DFT results

transition-state theory on r²SCAN-D4//PBE0-D3(BJ) with Lindemann falloff run on the gas-phase reaction Ti(N(CH3)2)3Cp → Ti(CH3NCH2)(N(CH3)2)Cp + HN(CH3)2 (remark: the same calculation in ωB97M-V missed its lab check on main-group rates; the saddle lies below the separated products) finished: log10 of the rate constant in s⁻¹ (300 °C, in 100 Pa of N2) = 2.0